Calculated properties

According to r2SCAN+U, Ca4Hg3Fe2O10 (R-3m, No. 166) has a theoretical density of 5.89 g/cc and a decomposition energy (negative if stable) of 29 meV atom⁻¹. At the DFT (r2SCAN) level, LaOHSe (P4/nmm, No. 129) shows a V/N of 19.5 Å3/atom. According to DFT (r2SCAN), Gd2Ir3Ga (R-3m, No. 166) has an E_form of -0.85 eV atom⁻¹. According to DFT-PBE, RbHgOBr (Pmma, No. 51) has an E_form of -1.03 eV atom⁻¹. According to hybrid DFT (HSE06), Ni3Zr4S8 (Cm) has a theoretical minimum direct energy gap of 0.65 eV. According to DFT (r2SCAN), BaFe3InO7 (P312) has a net magnetization of 0.00 μB per atom. According to DFT (r2SCAN), YMnB4 (Pbam, No. 55) has a theoretical density of 5.32 g/cc, a decomposition energy (negative if stable) of -59 meV atom⁻¹, an atomisation energy per atom of 6.00 eV atom⁻¹ and a DOS at EF of 0.26 per eV per atom. At the r2SCAN+rVV10 level, Cs2SrCaBr6 (Fm-3m, No. 225) shows an E_form of -2.26 eV atom⁻¹. At the DFT-PBE level, Ru2TaSn (Fm-3m, No. 225) shows a theoretical density of 12.77 g/cc, a decomposition energy (negative if stable) of -8 meV atom⁻¹, an atomisation energy per atom of 6.44 eV atom⁻¹ and a DOS at EF of 1.23 per eV per atom. According to r2SCAN+U, La2CuFeO6 (R-3, No. 148) has a largest atomic magnetic moment of 3.76 μB and a saturation magnetization of 0.30 T. According to HSEsol, RbLaBr4 (R-3m) has a theoretical Eg of 5.08 eV. According to DFT (r2SCAN), cubic nickel diselenide has a spin polarisation of the current along its most favourable direction of 0.0 %, a maximum altermagnetic splitting ΔE_max of 0.00 eV, an average altermagnetic (AM) splitting of opposite-spin bands of 0.000 eV and a stabilization energy of the best altermagnetic state over the best non-altermagnetic state of -0.8 meV per magnetic atom.